Simulation summary

bulk zinc blende (F-43m) ZnO by LDA on r2SCAN+rVV10 geometries (remark: not checked against measurements) -> energy relative to bulk wurtzite (P63mc) 13.2 meV per cation